First-principles data

Q: What does DFT-r2SCAN give for monoclinic Na2CaHfSe4 [P2/m]?
A: The average partial charge on sodium by Bader partitioning is 0.86 e, the average partial charge on calcium by Bader partitioning is 1.47 e, the average partial charge on hafnium by Bader partitioning is 2.15 e and the average partial charge on selenium by Bader partitioning is -1.34 e.

Task: estimate the DFT-r2SCAN result for Mg8Ir2Sn [Immm].
Answer: average partial charge on magnesium by Bader partitioning 1.50 e, average partial charge on iridium by Bader partitioning -4.49 e and average partial charge on tin by Bader partitioning -3.01 e

Q: What does r2SCAN+rVV10 give for trigonal Ba3As2 [P-3m1]?
A: The average partial charge on barium by Bader partitioning is 1.26 e and the average partial charge on arsenic by Bader partitioning is -1.89 e.

Task: estimate the DFT-r2SCAN result for triclinic MoNi8Ir2 [P-1].
Answer: average partial charge on molybdenum by Bader partitioning 0.88 e, average partial charge on nickel by Bader partitioning 0.03 e and average partial charge on iridium by Bader partitioning -0.55 e

Task: estimate the r2SCAN+U+rVV10 result for monoclinic (NH4)2Mn(SO4)F3 [P21/c].
Answer: average partial charge on nitrogen by Bader partitioning -1.17 e, average partial charge on hydrogen by Bader partitioning 0.51 e, average partial charge on manganese by Bader partitioning 2.01 e, average partial charge on sulfur by Bader partitioning 4.08 e, average partial charge on oxygen by Bader partitioning -1.41 e and average partial charge on fluorine by Bader partitioning -0.73 e

Q: What does DFT-r2SCAN give for trigonal SrTiTeO6 [P-31c]?
A: The average partial charge on strontium by Bader partitioning is 1.72 e, the average partial charge on titanium by Bader partitioning is 2.35 e, the average partial charge on tellurium by Bader partitioning is 3.44 e and the average partial charge on oxygen by Bader partitioning is -1.25 e.

Task: estimate the DFT-r2SCAN result for triclinic NaNd(SO4)2 [P-1].
Answer: average partial charge on sodium by Bader partitioning 0.92 e, average partial charge on neodymium by Bader partitioning 2.38 e, average partial charge on sulfur by Bader partitioning 4.09 e and average partial charge on oxygen by Bader partitioning -1.44 e

Q: What does r2SCAN+U give for CuGaRhO4 [P4122]?
A: The average partial charge on copper by Bader partitioning is 1.16 e, the average partial charge on gallium by Bader partitioning is 1.97 e, the average partial charge on rhodium by Bader partitioning is 1.39 e and the average partial charge on oxygen by Bader partitioning is -1.13 e.

Q: What does DFT-r2SCAN give for orthorhombic YNi2Zn10 [Fmmm]?
A: The average partial charge on yttrium by Bader partitioning is 1.66 e, the average partial charge on nickel by Bader partitioning is -0.40 e and the average partial charge on zinc by Bader partitioning is -0.09 e.

Q: What does r2SCAN+rVV10 give for tetragonal Ca5PoSe4 [I4/m]?
A: The average partial charge on calcium by Bader partitioning is 1.49 e, the average partial charge on polonium by Bader partitioning is -1.39 e and the average partial charge on selenium by Bader partitioning is -1.51 e.

Q: What does DFT-r2SCAN give for V2Co9Al [P4/mmm]?
A: The average partial charge on vanadium by Bader partitioning is 1.08 e, the average partial charge on cobalt by Bader partitioning is -0.46 e and the average partial charge on aluminum by Bader partitioning is 1.99 e.

Task: estimate the r2SCAN+U+rVV10 result for triclinic Mn3OCl5 [P-1].
Answer: average partial charge on manganese by Bader partitioning 1.54 e, average partial charge on oxygen by Bader partitioning -1.16 e and average partial charge on chlorine by Bader partitioning -0.69 e